reaction Mo(N(CH3)2)* → Mo(CH3NCH2)* + H* on Mo/N-terminated β-Mo2N(001)
functional: optB88-vdW//rev-vdW-DF2
remark: this method puts whole depositions too far uphill
reaction energy relative to isolated adsorbed species, without coadsorbate interactions: 0.06 eV

cyclo[C(CH2CH3)(SiH2)CHCHCHCH]* → EtCp* + SiH2* on Si-terminated NiSi2(111)
functional: RPBE//rev-vdW-DF2
remark: not checked against measurements
reaction energy relative to isolated adsorbed species, without coadsorbate interactions: -0.27 eV

reaction Al(CH3CH(CH2)CH3)3Cl* + NiCl* → Al(CH3CH(CH2)CH3)2Cl* + Ni(CH3CH(CH2)CH3)Cl* on Al/Ni-terminated NiAl(110)
functional: RPBE//rev-vdW-DF2
remark: this method puts whole depositions too far uphill
reaction energy relative to isolated adsorbed species, without coadsorbate interactions: -0.95 eV

the reaction AlH(acac)* → Al(acac)* + H* on Co(0001), acac: acetylacetonate
functional: r²SCAN+rVV10//rev-vdW-DF2
remark: this method puts whole depositions too far uphill
reaction energy relative to isolated adsorbed species, without coadsorbate interactions: -0.14 eV

Si32C16O48H32 supercell representing OSG (SiCOH) with one CH2 bridge per three oxygen bridges, reaction Si-C + H2 → Si-H + H-C of one molecule with one Si-C bond, one bond chosen for a low TS, 1.88 Å long, coordination 1 O + 3 C at the attacked Si and 2 H + 2 Si at the leaving C, angles to the bond at that C 107°, 108°, 117°
functional: r²SCAN on r²SCAN+rVV10 geometries
remark: the same calculation in r2SCAN+rVV10 missed its lab check on reaction energies; the glass is a bond-switching model
overall reaction energy from the free gas molecule and guest-free glass to the product (negative if downhill): 0.36 eV

PH2* dissociation to PH* + H* on the CoAl(110) surface exposing both Al and Co
functional: r²SCAN+rVV10//rev-vdW-DF2
remark: not checked against measurements; the slab's lower magnetic state isn't used
reaction energy relative to isolated adsorbed species, without coadsorbate interactions: -0.41 eV

clean (100) surface of TiN, reaction HfCp2Cl2 → C10H9Cl2Hf* + H* (by C-H scission, with the H going to the surface's N; HfCp2Cl2 = dichlorobis(cyclopentadienyl)hafnium), 1.16 nm² surface unit cell
functional: rev-vdW-DF2//r²SCAN+rVV10
remark: not checked against measurements
ΔE_rxn (separated reactants → adsorbed products): -0.47 eV

NHNH(a) → 2 NH(a) over Mo(321)
functional: RPBE//rev-vdW-DF2
remark: not checked against measurements
reaction energy relative to isolated adsorbed species, without coadsorbate interactions: -2.37 eV

reaction Ti(CH3CH(CH3)O)4* → Ti(CH3CH(CH3)O)3(CH3C(CH3)O)* + H* on Si-terminated C49-TiSi2(021) (axes a < c < b)
functional: RPBE//rev-vdW-DF2
remark: this method puts whole depositions too far uphill
reaction energy relative to isolated adsorbed species, without coadsorbate interactions: -0.28 eV

pristine Cu(111), reaction HBpin → C6H12BO2* + H* (by C-H scission; HBpin = pinacolborane), 0.88 nm² surface unit cell
functional: r²SCAN+rVV10
remark: not checked against measurements
ΔE_rxn (separated reactants → adsorbed products): -0.07 eV

Langmuir–Hinshelwood step cyclo[CCH(O)CH2CH2CCHCH2CH2](a) + O(a) → cyclo[CCH(O)CH2CH2CCHCH2CH](a) + OH(a) over Ru(0001)
functional: rev-vdW-DF2
remark: not checked against measurements
reaction energy relative to isolated adsorbed species, without coadsorbate interactions: 0.43 eV

cleavage of hydrogen from surface-bound CH2CHC, with CHCHC and H both staying adsorbed, on TaSi2(10-12) terminated by silicon
functional: r²SCAN+rVV10//rev-vdW-DF2
remark: not checked against measurements; the surface itself rearranges
reaction energy relative to isolated adsorbed species, without coadsorbate interactions: -0.39 eV

hydroxylated hexagonal La2O3(0001) surface with 10.0 OH/nm², reaction O-H* + O-Hf(NMe2)3* → (O)2Hf(NMe2)2* + HNMe2 (later ligand exchange; following O-H* + Hf(NMe2)4 → O-Hf(NMe2)3* + HNMe2; the grafted Hf is bonded to one O and two OH of the surface), surface cell area 1.20 nm²
functional: RPBE//r²SCAN+rVV10
remark: not checked against measurements
reaction energy ΔE_r to the isolated products: -0.93 eV
energy of reaction to the adsorbed products (desorption not included): -0.63 eV
product desorption energy: -0.30 eV

cleavage of fluorine from surface-bound CH3F, with CH3 and F both staying adsorbed, on tetragonal MoSi2(112) terminated by silicon
functional: RPBE//rev-vdW-DF2
remark: not checked against measurements
reaction energy relative to isolated adsorbed species, without coadsorbate interactions: -2.93 eV

bare GaP(110) surface, reaction Be (adatom) + Ga (top layer) → Be (top layer) + Ga (adatom) (an adatom's exchange into the top layer), surface cell area 1.25 nm²
functional: RPBE//r²SCAN+rVV10
remark: not checked against measurements
E_rxn: -0.93 eV

bond-breaking step HCN* → CH* + N* on carbon-precovered iridium (111), 3.9 C nm⁻², 1.03 nm² surface supercell
functional: RPBE//rev-vdW-DF2
remark: not checked against measurements; the search may have missed a lower arrangement of the layer
reaction energy relative to isolated adsorbed species, without coadsorbate interactions: -0.06 eV